Formula	Symmetry	System	Theory	Remark	Result
SrBiO3	P21/c	(010) surface	band alignment (HSE06, as a correction to r2SCAN)	about 0.4 eV more on a face of like energy	barrier for electrons from GaAs by HSE06 -0.04 eV
yttrium orthovanadate (100) surface	No. 141	-	band alignment (HSE06, as a correction to r2SCAN)	-	barrier for electrons from GaAs by HSE06 -0.17 eV; barrier for holes from GaAs by HSE06 3.40 eV; limiting barrier from GaAs by HSE06 at the most stable face -0.17 eV